Simulation summary

Task: estimate the DFT-LDA result for Al2Co3Nb [P4/mmm].
Answer: elastic constant C33 341.3 GPa, elastic constant C44 139.7 GPa, Poisson's ratio (Hill average) 0.273, longitudinal speed of sound in a polycrystal 7.037 km/s, transverse speed of sound in a polycrystal 3.930 km/s and elastic Debye temperature 572.1 K